Calculated properties

1. Zr3NiIn2 (space group #164): r²SCAN electronic density of states near the Fermi level (within about 0.2 eV) 0.983 states/eV per atom, spin polarisation near the Fermi level -20.55 %, max. atomic spin moment m_s 0.332 μB
2. SrNiSiGe2 (space group Fmm2): r²SCAN Ge–neighbour distance averaged over the 4 closest atoms 2.535 Å